Calculations on the ferroelectric lithium tantalate(11-20) surface (R3c) (10.3 Å slab) with DFT (PBE) yield an electron affinity (EA) of 3.27 eV.
Calculations on the alpha-PbO2-type germanium dioxide(010) surface (Pbcn) (8.1 Å slab) with DFT (PBEsol) yield an electron affinity (EA) of 6.52 eV.